- clean Ge(001)-2×1, reaction AsH3(g) → AsH2* + H* (dissociative adsorption; AsH2 goes to the Ge atom and H to the P atom) at the two atoms of one dimer (bare Ge and bare P), 2.56 nm² cell: HSE06-D3(BJ)//r2SCAN+rVV10 (remark: r2SCAN+rVV10 missed its lab check on barriers; its electronic state is in doubt) E_TS − E(separated reactants) -0.08 eV, reverse barrier 1.57 eV
- interstitial O near the Al2O3/As-terminated In0.5Ga0.5As(001) interface, 3.1 Å into the In0.5Ga0.5As from interface 1, the upper As-terminated (001) face of In0.5Ga0.5As against Al2O3, bonded to 1 As + 1 Ga at charge 0, bonded to 1 Al + 1 Ga at charge -2: TASK (remark: one site in one model; not converged with the cell's size; its depth differs with its charge; the same calculation in HSE06 missed its lab check) effective U for charge state -1 0.35 eV
- a free-standing (111) film of 10 cation layers cut from polar orthorhombic (Pca21) HfO2, polar axis c, with 1 × (OH⁻ added on the positive face and H⁺ added on the negative face) per 45 Å² cell: r2SCAN+rVV10 (remark: not checked against measurements) interplanar spacing of cation planes 7 and 8, indexed from the surface the polarization points toward 2.938 Å, interplanar spacing of cation planes 8 and 9, indexed from the surface the polarization points toward 2.943 Å, interplanar spacing of cation planes 9 and 10, indexed from the surface the polarization points toward 2.927 Å
- Ge dangling bond back-bonded to two Ge and one O near the HfO2/Ge(001) interface, 0.4 Å into the Ge from interface 2, the lower (001) face of Ge against HfO2, total charge 0, reaction: Ge-H + H2O → Ge-OH + H2: HISS (remark: one path at one site in one model; an end point may not be fully relaxed; may include a change elsewhere in the stack; more than one step, with one saddle converged; not checked against measurements) transition state (TS) energy with the non-interacting neutral passivated defect and H2O gas molecule as the reference 0.43 eV
- (110) surface of tungsten, initially bare, with 3.5 hydrogen atoms added per square nanometer, recoil ejection of WH from the surface, collective kick of the WH unit (shared ligands in) along the surface normal, outward, 10 W–W and 2 H–W bonds to the surface, W at −1.06 Å relative to the highest atom, 0.85 nm² cell, 0 K, one 10.88 eV trajectory, departing species = kicked atoms with ligands that went along, minus any shed: r2SCAN molecular dynamics local magnetic moment of the ejected fragment (atomic spheres) at 174.62 fs 4.38 μB, local magnetic moment of the ejected fragment (atomic spheres) at 234.34 fs 4.50 μB, local magnetic moment of the ejected fragment (atomic spheres) at 305.45 fs 4.54 μB
- am-InGaZnO4, Zn atom (bonded to 4 O; 3.32 Å from the defect) at an O vacancy with one H 4.0 Å away (charge -1; as H on metal; the missing O was bonded to 1 In, 1 Ga and 1 Zn; the metals nearest to the vacant site are Ga at 1.4 Å, In at 1.7 Å, Zn at 2.2 Å, Zn at 3.3 Å and In at 3.5 Å): r²SCAN (remark: such values missed their lab check; a learned potential made the glass; metals trap two of the electrons, and in HSE06 such forms are almost never as stable as charge +1; the sign means little, as η is near 1) ⁶⁷Zn quadrupolar coupling constant C_Q -15.7 MHz, η_Q 0.94
- amorphous SiO2 surface with 4.1 OH groups per nm², band of the Si-O stretch of OH bonded to Hf and Si (one mode per cell) at the reacting site after the step (O)2HfCl2* + H2O → (O)2HfCl(OH)* + HCl (earlier: HfCl4 binds at O-H and loses Cl as HCl, then the grafted group loses Cl as HCl to another O-H), 1.5 nm² per periodic cell: HSE06-D3(BJ) (remark: one small patch, and a learned potential made the glass; the product may have lower forms) d_avg of the bonds involved in the stretching mode 1.672 Å
- a Ge vacancy near the interface of SiO2 on relaxed Si0.25Ge0.75(001), 6.1 Å into the Si0.25Ge0.75 from interface 2, at a site bonded to 3 Ge + 1 Si: HSE (remark: one site in one model) net spin magnetic moment in charge state -4 0.00 μB, smallest Ge-Ge interatomic distance across the vacant site (charge state -4) 3.05 Å
- the reaction CH3CH(CH3)OH* → CH3C(CH3)OH* + H* on Rh(111) precovered with 2.5 Me-amd per nm², 1.57 nm² cell, Me-amd: N,N'-dimethylacetamidinate: rev-vdW-DF2 (remark: this method missed its lab check on clean surfaces' barriers) E_TS − E_IS, with the adsorbed reactant as initial state 1.08 eV
- Si-O bond cleavage in Si(OH)3-OH by HF in aqueous solution, with 4 extra explicit water molecules and 1 M etchant, via an associative route: ωB97M-V/C-PCM//B3LYP-D4 (remark: this method missed its lab check; in ωB97M-V/SMD it lies below a neighboring minimum, so is no barrier from that side) TS2 free energy referenced to the free reactants (H-transfer step, T = 25 °C) 28.0 kJ/mol
- cyclo[CH2CH2CH2CHCH]* → cyclo[CH2CH2CHCHCH]* + H* step on C54-TiSi2(131) (Si/Ti termination, axes a < b < c): RPBE//rev-vdW-DF2 E_TS − E_IS, with the adsorbed reactant as initial state 0.72 eV, E_TS relative to the gas-phase reactant 0.53 eV
- tetragonal rutile SnO2, Al_Sn-Al_Sn complex, charge -1, spin 1/2, about Cs symmetry, nucleus: Sn with 6 O at 2.04 to 2.21 Å, 2.21 Å from the atom with the most spin: HSE ∫(ρ↑ − ρ↓) dV over the atom's Voronoi cell -0.007 electrons, s-orbital spin population in the atom's PAW sphere -0.003 electrons, l = 1 component of the spin population in the atom's PAW sphere -0.007 electrons, N_d↑ − N_d↓ in the atom's PAW sphere -0.002 electrons, f-orbital spin population in the atom's PAW sphere 0.001 electrons
- bare (0001)-oriented β-Si3N4 surface, surface N atom (bonded to 2 Si, and to Si of the adsorbate; 0.2 Å below the adsorbate-free surface's top heavy atom; N-Si 1.76 Å, N-adsorbate Si 1.70 Å) beside reacted Si2H6 (split into SiH2 (on N and Si), H (on Si) and SiH3 (on N and Si)), surface coverage 0.67 nm⁻²: HSE06 ΔSCF on r2SCAN+rVV10 geometries (remark: its lab check passed, but had no case like this; the surface is metastable, as it has a lower form; other products may be lower) E_B(N 1s) (adsorbate-free surface E_vac = 0, calibrated to one experimental line) 403.59 eV, E_B(N 1s) − E_B(substrate N 1s) 0.93 eV
- otherwise H-covered InN(000-1), reaction C2H5* + H* → C2H6(g) (recombinative desorption) at two neighbouring top atoms (N-C2H5 and N-H), H on three top atoms in four, 1.30 nm² cell: transition-state theory on HSE06-D3(BJ)//r2SCAN+rVV10 (remark: r2SCAN+rVV10 missed its lab check on barriers; a spin crossing wasn't calculated; its electronic state is in doubt) log₁₀ of the first-order rate constant for barrier crossing at 400 °C, in s⁻¹ -13.3, log₁₀ of the first-order rate constant for barrier crossing at 550 °C, in s⁻¹ -8.0, log₁₀ of the first-order rate constant for barrier crossing at 700 °C, in s⁻¹ -4.3
- EtOH adsorbed on GaN(10-10), with one NH2 on each top Ga and one H on each top N, non-dissociative adsorption, θ = 1.01 nm⁻²: r2SCAN+rVV10 Bader charge on the adsorbate (net, positive for electron loss) -0.07 e, adsorption-induced change in vacuum level, ΔE_vac -0.08 eV
- ionization equilibrium [B(H3SiO4)(OH)2] + H2O ⇌ H⁺ + [B(H3SiO4)(OH)3]⁻ in water, ligand, in any protonation state: silicate: r2SCAN-D4/SMD//B3LYP-D4 with 12 explicit outer waters (remark: the same calculation in ωB97M-V/SMD missed its lab check; the method's mean absolute error on like measurements is 2.6 log units) acid ionization constant (pK_a) at 25 °C 6.0
- N on O's site with added H near the interface of amorphous SiO2 on amorphous InGaZnO4 (model 2), 6.4 Å into the amorphous InGaZnO4 from interface 1: HSE (remark: one site in one model; the defect moves or rebonds away from this site; its depth differs with its charge) net spin magnetic moment in charge state +4 0.00 μB
- Se_N substitutional at an N dangling-bond site with two Ga and one Al neighbour, near a Si3N4/polar-face Al0.25Ga0.75N interface, interface 2 (Si3N4 on N-polar Al0.25Ga0.75N(000-1)), 1.1 Å into the Al0.25Ga0.75N: TASK (remark: one site in one model; one charge is only metastable; includes a wider rearrangement of the stack; the carrier is trapped on other atoms nearby; the same calculation in HSE06 missed its lab check) 0/-1 CTL relative to the Al0.25Ga0.75N VBM 4.26 eV, 0/-2 CTL relative to the Al0.25Ga0.75N VBM 3.93 eV
- α-Ge, Al_Ge-N_Ge complex, at the measured lattice, charge -1, spin 1/2, about Cs symmetry, nucleus: Ge with 4 Ge at 2.45 Å, 4.05 Å from the atom with the most spin, mean of 2 alike: PBEsol on HSE06 geometries (remark: this charge is never the stable one) ∫(ρ↑ − ρ↓) dV over the atom's Voronoi cell 0.032 electrons
- bare Mo(110), C atom (in C4H11NSi; bonded to 2 H, N and C) of reacted SiH3(NEt2) (split into C4H11NSi (on Mo) and 2 × H (on Mo)), coverage 0.89 per nm²: r2SCAN on r2SCAN+rVV10 geometries (remark: other products may be lower) ground-state q_Bader(C) 0.33 e, Q_Bader of C (final state, incl. core-hole charge) -0.76 e, extra electrons in the adsorbate's Bader volumes with the core hole relative to the ground state (overestimate of charge transfer) 0.59
- gaseous W(CO)4(PF3), name: tetracarbonyl(trifluorophosphine)tungsten: binary-encounter-Bethe (BEB) theory on G0W0 levels//ωB97X-D3(BJ) (remark: not checked against measurements) ⟨σ_ion v⟩ for Maxwellian electrons at kT_e = 2 eV 9.2e-16 m³/s, ⟨σ_ion v⟩ for Maxwellian electrons at kT_e = 3 eV 5.5e-15 m³/s, ⟨σ_ion v⟩ for Maxwellian electrons at kT_e = 5 eV 3e-14 m³/s, ⟨σ_ion v⟩ for Maxwellian electrons at kT_e = 10 eV 1.5e-13 m³/s
- vapor-phase oxidative addition (OA) step Pt(CH3)2 + SiHCl3 → PtH(SiCl3)(CH3)2: CCSD(T)//ωB97X-D3(BJ) (remark: the same calculation in ωB97M-V missed its lab check on activation energies; its basis overbinds saddles with such heavy atoms, so the barrier is probably too low) ΔH_TS (298 K, singlet, step 2 of 2, vs. separated reactants) -105.1 kJ/mol
- beta-Ga2O3, vanadium substitutional on Ga, 4-fold O-coordinated Ga site, mean distance 1.84 Å, total magnetic moment 0 μB for q = +2 and 1 μB for q = +1, metastable configuration for q = +1: r²SCAN (remark: such values missed their lab check) relaxation energy in charge state +2, from the equilibrium geometry of charge state +1 1.12 eV, Huang-Rhys parameter for charge state +2, from the relaxed geometry of charge state +1 23, ħω_eff, charge state q = +2, along the +2/+1 configuration coordinate 43 meV, relaxation energy in charge state +1, from the equilibrium geometry of charge state +2 1.18 eV, Huang-Rhys parameter for charge state +1, from the relaxed geometry of charge state +2 24, ħω_eff, charge state q = +1, along the +2/+1 configuration coordinate 44 meV
- hydroxylated wurtzite ZnO(10-10), with 3.0 terminal OH, 3.0 bridging OH and 3.0 H2O per nm² of surface, N atom (in C4H13N2Si; bonded to 2 C and Si) of the adsorbed product of the step O-H* + SiH(NMe2)3 → O-SiH(NMe2)2* + HNMe2, surface coverage 0.75 nm⁻²: r2SCAN ΔSCF on r2SCAN+rVV10 geometries (remark: not checked against measurements; the product may have lower forms) N 1s binding energy shift with respect to N bound to 2 C and one Si in gaseous tris(dimethylamino)silane -0.50 eV, initial-state contribution to the N 1s core-level shift relative to N bonded to 2 C and Si in gas-phase SiH(NMe2)3 0.34 eV, screening part of the nitrogen 1s chemical shift, ref. N bound to 2 C and Si in gaseous 3DMAS -0.84 eV